Calculated properties

[r2SCAN+rVV10//rev-vdW-DF2] CH4 adsorbed on Mo(111) (remark: the same calculation in rev-vdW-DF2 missed its lab check on binding energies): harmonic Gibbs free energy of adsorption at 10 Pa and 200 °C = 0.57 eV, harmonic Gibbs free energy of adsorption at 10 Pa and 300 °C = 0.74 eV, harmonic Gibbs free energy of adsorption at 10 Pa and 400 °C = 0.90 eV